clean wz-ZnO(10-10) surface, surface O atom (bonded to 2 Zn, and to Si of the adsorbate; level with the adsorbate-free surface's top heavy atom) beside reacted Si2H6 (split into H4Si2 (on O and Zn) and 2 × H (on Zn)), coverage 0.75 per nm² by r2SCAN+rVV10 (remark: other products may be lower) -> shortest O–Zn bond length 2.02 Å, maximum bond distance r_max(O–Zn) 2.04 Å, d(O–Si_ads) 1.66 Å